First-principles data

When TbNiGa4 [No. 63] is calculated with r2SCAN meta-GGA, the bulk modulus is 99 GPa.